Simulation summary

1. U2CuNiP4 in P21/m, 2/2 superlattice: PBEsol average distance from Ni to its 4 nearest neighbors 2.324 Å, average distance from Cu to its 4 nearest neighbors 2.361 Å